Computed values

MgCdZn2Se4 (I-42m), (001) surface, ending in half a plane of Zn over 2 Se, from the bulk band edges
functional: DFT-HSE06
ionisation energy: 6.22 eV

BaCr₂(P₂O₇)₂(011̄) slab (P1̄, no. 2), outermost layer O (out of CrO), subsurface Cr (out of CrO) and O, from the bulk band edges
functional: r²SCAN+U
ionisation energy: 6.70 eV

Y₂BiGaS₆(201̄) slab (P2₁/m, no. 11), outermost layer S, subsurface Bi, from the bulk band edges
functional: DFT-HSE06
ionisation energy: 6.90 eV

Nb9VO25 (I-4), (120) surface, ending in O over O, O and O, from the bulk band edges
functional: DFT-HSE06
ionisation energy: 8.72 eV

inverse spinel NiGa₂O₄(110) slab (P4₁22, no. 91), outermost layer half a plane of Ga, subsurface NiGaO₄, Ga, NiGaO₄, Ga, NiGaO₄ and Ga, from the bulk band edges
functional: r²SCAN+U
ionisation energy: 6.17 eV

YNbO₂(SeO₃)₂(110) slab (Cmce, no. 64), outermost layer 3 O, subsurface 3 O and OSe, from the bulk band edges
functional: DFT-r2SCAN
ionisation energy: 7.34 eV

SrZrO₃(010) slab (Cmcm, no. 63), outermost layer O, subsurface Zr₂O₂, from the bulk band edges
functional: DFT-r2SCAN
ionisation energy: 5.89 eV

BiScO₄(001) slab (P2/c, no. 13), outermost layer half a plane of O, subsurface half a plane of O and BiSc, from the bulk band edges
functional: DFT-HSE06
ionisation energy: 8.34 eV

NH₄Sn(SO₄)F(100) slab (P2₁/c, no. 14), outermost layer F (out of HSF), subsurface Sn, H, O, NHO₂, HS (out of HSF) and H, from the bulk band edges
functional: r²SCAN+rVV10
ionisation energy: 6.25 eV

Gd2HfO5 (Cmcm), (110) surface, ending in 3 O over Hf, from the bulk band edges
functional: DFT-r2SCAN
ionisation energy: 5.87 eV

Mg2Ni3O8 (C2/m), (001) surface, ending in Mg over 2 O, from the bulk band edges
functional: DFT-HSE06
ionisation energy: 7.40 eV

SrCuF₄(112) slab (I4/mcm, no. 140), outermost layer F, subsurface 2 F, F and Sr₂Cu₂, from the bulk band edges
functional: DFT-r2SCAN
ionisation energy: 7.25 eV

CsNiBr3 (P63/mmc), (11-20) surface, ending in half a plane of CsNiBr over Br, from the bulk band edges
functional: r²SCAN+U+rVV10
ionisation energy: 5.87 eV

Ba₂CaWN₄(101) slab (Fddd, no. 70), outermost layer Ba, subsurface Ca, from the bulk band edges
functional: DFT-HSE06
ionisation energy: 2.39 eV

ordered Sr₀.₈Ca₀.₂Te(110) slab (I4/mmm, no. 139), outermost layer Sr₄CaTe₅, subsurface Sr₄CaTe₅, from the bulk band edges
functional: DFT-HSE06
ionisation energy: 4.86 eV

NbVO4 (I41md), (310) surface, ending in 2 O over NbV, from the bulk band edges
functional: r²SCAN+U
ionisation energy: 5.99 eV

farringtonite-type MgCo₂(PO₄)₂(011) slab, outermost layer O, subsurface Co, O, P and O, from the bulk band edges
functional: DFT-HSE06
ionisation energy: 7.94 eV

SnWO4 (P213), (110) surface, ending in SnO over O, from the bulk band edges
functional: DFT-HSE06
ionisation energy: 7.10 eV

MgCdSn2P4 (I-4), (110) surface, ending in MgSnP2 over CdSnP2, from the bulk band edges
functional: r²SCAN+rVV10
ionisation energy: 5.45 eV

SrSc₂Se₄(001) slab (Pnma, no. 62), outermost layer Se, subsurface Sr, from the bulk band edges
functional: DFT-HSE06
ionisation energy: 5.70 eV

Ca₂Zr₃O₈(110) slab (C2/m, no. 12), outermost layer O, subsurface O and Ca, from the bulk band edges
functional: DFT-HSE06
ionisation energy: 7.32 eV

ZnO(101̄0) slab (P6₃mc, no. 186), outermost layer ZnO, subsurface ZnO, from the bulk band edges
functional: DFT-HSE06
ionisation energy: 6.91 eV
observed: ZnO (zincite, P63mc): ionisation energy 7.8 eV (film, nanostructure, nanocrystalline coating, surface not cleaned in vacuum, XPS valence band edge)

Ag₃Hg₂In₃Te₈(110) slab (P4̄, no. 81), outermost layer AgHg₂InTe₄, subsurface Ag₂In₂Te₄, from the bulk band edges
functional: DFT-HSE06
ionisation energy: 5.42 eV

Cs₃SmP₂S₈(101) slab (P2₁/c, no. 14), outermost layer Cs (out of CsS), subsurface half a plane of S, S, S (out of CsS), S (out of CsS), 2 P (out of CsP₂S), CsS (out of CsP₂S), Cs (out of CsS), Sm, 2 S, Cs (out of CsS), 2 S, half a plane of S, S, S (out of CsS) and 2 S, from the bulk band edges
functional: DFT-HSE06
remark: 4f levels left out
ionisation energy: 5.10 eV